Computed values

Formula, Space group, System, Theory, Result, experiment
AgGa2AsSe2, #119, -, r2SCAN meta-GGA, electron-phonon coupling strength calculated with r2SCAN at a hole concentration of 0.1 per atom 0.25; logarithmic average phonon frequency ω_log at 0.1 holes per atom in r2SCAN 11.6 meV; r2SCAN-based critical temperature for superconductivity in anisotropic theory under p-type doping of 0.1 holes per atom 0.0 K; r2SCAN superconducting transition temperature at a doping of 0.1 holes per atom 0.0 K, -
half-Heusler VRuSb, -, compare: mixture, RPBE against the same mixture relaxed again, E_RPBE(compound) − E_RPBE(competing-phase mixture) 47 meV per atom, -
NaSbP2Se6, #4, -, r²SCAN+rVV10, density 4.43 g/cm³; energy relative to the most stable decomposition products 13 meV per atom; cohesive energy E_c 3.11 eV per atom, -
CaMg4Au2, P42/mnm, (210) surface, r2SCAN meta-GGA, specific surface energy 0.9 J/m2, -
wurtzite MgTe, P63mc, -, HSE06 hybrid DFT, calculated minimum direct energy gap 3.38 eV, "band gap 3.49 eV (β, wurtzite, direct)"
Ta2NbMoTe8 (tantalum niobium molybdenum telluride), #44, -, r2SCAN meta-GGA, hyperbolic window width ΔE 0.00 eV; C* (CIE L*C*h) 1; perceptual lightness L* 69; color coordinate a* 0.00; b* 1; lowest plasma energy E_p over electric-field directions 0.80 eV, -
Cu2CdGeTe2S2, #5, -, HSE06 hybrid DFT, formation energy per atom -0.4 eV per atom, -
Gd2ReC2 (gadolinium rhenium carbide), #62, -, r²SCAN+rVV10, density 10.33 g/cm³; energy relative to the most stable decomposition products -81 meV per atom; cohesive energy E_c 6.84 eV per atom; total DOS at the Fermi energy 0.19 per eV per atom, -